At the GGA-PBE level, NaInO2 (R-3m) (+2.4% biaxial strain in the (0001) plane, other dimensions held) (remark: doubtful) shows a hole mass (harmonic mean over directions) of 2.019 m_e.
According to LDA, Ta2O5 (Cm) (+0.75% shear strain between [001] and [010]) has a mean distance to the nearest neighbour of 1.932 Å, a shortest distance from Ta to its first shell of neighbours of 1.856 Å and a longest distance from Ta to its first shell of neighbours of 2.255 Å.
According to LDA, HgZn₂S₂Se (#156) has a bulk modulus of 73 GPa.
According to optB86b-vdW, HfZrN₂ (#156) (remark: doubtful: it includes the strain energy of another functional's geometry) has a formation energy of -1.99 eV/atom.